Simulation summary

HISS predicts that ordered LaZnGe0.5Sn0.5 [#187] has a D(E) averaged from about 0.2 eV below to about 0.2 eV above EF of 0.501 states/eV per atom.
r2SCAN meta-GGA gives HfNb2O7 [#205] (same cell size and shape as HfV2O7) a calculated band gap of 4.48 eV.
PET-OMAD-S (machine-learned potential) predicts that SrAgIn [#44] (remark: without LO-TO splitting) has a highest phonon wavenumber at q = 0 (without LO–TO splitting) of 139 cm-1.
PBEsol+D3(BJ) gives ordered InP0.5As0.5 [#12] (remark: doubtful: the gap is so narrow that the bands may be crossed or inverted) a calculated band gap of 0.05 eV.